First-principles data

At the DFT (PBEsol) level, Pd5Ag3 (Cmmm) shows an atomic volume of 15.3 Å^3/atom.